Calculated properties

Calculations on Cs3Ag2Cl3Br2 (No. 139) with r2SCAN yield a hole mass (harmonic mean over directions) of 0.998 m_e.